{"formula": "Ir3Ni3GeSi5", "sg": "Pmm2", "xc": "r²SCAN", "density [g/cc]": 10.44, "mean nearest-neighbour (NN) spacing [Å]": 2.358, "lattice constant a [Å]": 2.914, "unit cell dimension b [Å]": 3.552, "c [Å]": 14.83, "average nearest-neighbor distance around Ir (CN = 6) [Å]": 2.501}
{"formula": "NbMoO4", "sg": "I-4m2", "case": "(100)-oriented surface, 4.0 Å slab", "xc": "HSE06", "WF [eV]": 4.21}